When the reaction Si-H* + RuCp2 → Si-Ru(C5H5)* + CpH (RuCp2 = bis(cyclopentadienyl)ruthenium) on α-cristobalite SiO2(101) with 4.9 Si-H per nm² (1.63 nm² cell, gas at 10 Pa) is calculated with transition-state theory on optB88-vdW//r²SCAN+rVV10 (remark: r2SCAN+rVV10 missed its lab check on sticking probabilities), the Arrhenius activation energy of the reaction from the adsorbed state at 250 °C is 2.21 eV, the lg(k/s⁻¹) for the reaction starting from the adsorbed state, 250 °C is -7.8, the lg(k_rev/s⁻¹), T = 250 °C is 11.8 and the log10 of the reaction probability per surface collision at 250 °C is -20.6. When the reaction [C2H6N]* + Ru(EtCp)2 → EtCp* + [C2H6N]Ru(EtCp) (Ru(EtCp)2 = bis(ethylcyclopentadienyl)ruthenium) at a full inhibitor layer of (dimethylamino)trimethylsilane (bound by SiMe3(NMe2) → SiC3H9* + C2H6N*; 0.8 per nm²) on clean amorphous HfO2 (1.19 nm² cell, gas at 10 Pa) is calculated with transition-state theory on r²SCAN+rVV10 (remark: not checked against measurements; an unconfirmed saddle; one patch of a glass that a learned potential made; with estimated vibrations), the Arrhenius activation energy of the reaction from the adsorbed state at 250 °C is 3.71 eV, the log10 of the frequency factor for reaction of the adsorbed molecule in s⁻¹ at 250 °C is 13.9, the lg(k/s⁻¹) for the reaction starting from the adsorbed state, 250 °C is -21.9 and the log10 of the reaction probability per surface collision at 250 °C is -30.3.